monoclinic Pd4AuSn (space group C2/m), (110) facet, 3.6 Å thick film | hybrid DFT (HSE06) | DOS near EF (about ±0.2 eV) 0.426 states/eV per atom
Mg2RhAl3 (space group P63/mmc), (10-10) surface, 13.6 Å film | hybrid DFT (HSE06) | DOS near EF (about ±0.2 eV) 0.318 states/eV per atom
tetragonal Hf4CuZn3 (space group P4/mmm), (110) facet, 11.4 Å thick film | DFT (r2SCAN) | DOS near EF (about ±0.2 eV) 0.886 states/eV per atom
rhombohedral Cd4SnS4Se (space group R3m) | DFT (r2SCAN) | DOS near EF (about ±0.2 eV) 0.078 states/eV per atom
HfTi2Sb, thin film exposing the (001) face, thickness: approx. 8 Å, indexing: ordered cell, substitution: Ta for outermost Ti | DFT (PBEsol) | DOS near EF (about ±0.2 eV) 1.048 states/eV per atom
FeRh2Sn (space group I4/mmm), (100) surface, 6.1 Å film | SOGGA | DOS near EF (about ±0.2 eV) 1.002 states/eV per atom | electron spin polarization in an energy window around EF -51.98 % | largest atomic spin magnetic moment 3.209 Bohr magnetons
rhombohedral BaMgAuZn (space group R3m) | DFT (PBEsol) | DOS near EF (about ±0.2 eV) 0.511 states/eV per atom | mean magnitude of the group velocity on the Fermi surface 6.024 10⁵ m/s | Voigt–Reuss–Hill shear modulus 16.39 GPa | isotropic Young's modulus in the Voigt–Reuss–Hill (VRH) scheme 43.33 GPa | C11 85.55 GPa | C12 40.45 GPa
orthorhombic Zr5C4N (space group Immm), (010) facet, 7.0 Å thick film | DFT (PBEsol) | DOS near EF (about ±0.2 eV) 0.212 states/eV per atom
tetragonal YScGa (space group P4/nmm), (100) facet, 12.7 Å thick film | r2SCAN+D3(BJ)+SOC | DOS near EF (about ±0.2 eV) 1.228 states/eV per atom
tetragonal InBi (space group P4/nmm), (101) facet, 13.8 Å thick film | DFT (r2SCAN) (remark: doubtful) | DOS near EF (about ±0.2 eV) 0.310 states/eV per atom
rhombohedral VTi3C3N (space group R3m), (11-20) facet, 7.5 Å thick film | MS-B86bl | DOS near EF (about ±0.2 eV) 0.347 states/eV per atom
rhombohedral SmOF (space group R-3m), (0001) facet, 6.4 Å thick film | DFT (PBEsol) | DOS near EF (about ±0.2 eV) 2.233 states/eV per atom | electron spin polarization in an energy window around EF 100 % | largest atomic spin magnetic moment 4.973 Bohr magnetons
Zr2Ge, (100) film, about 8 Å thick | GAM | DOS near EF (about ±0.2 eV) 1.212 states/eV per atom
tetragonal Sr4AuGa (space group P4/mmm), (110) facet, 10.9 Å thick film | DFT (PBEsol) | DOS near EF (about ±0.2 eV) 0.968 states/eV per atom
V10Mo (space group C2/m), (100) surface, 5.3 Å film | DFT-LDA | DOS near EF (about ±0.2 eV) 1.547 states/eV per atom
tetragonal Nb4N5 (space group I4/m), (110) facet, 9.7 Å thick film | DFT (PBEsol) | DOS near EF (about ±0.2 eV) 0.235 states/eV per atom